* Cu$_2$SrSnSe$_4$ (space group I-42m), under 6 GPa: MS1 calculated band gap 0.00 eV
* Ti$_5$Pt (space group Cmmm): v2-sregTM calculated band gap 0.00 eV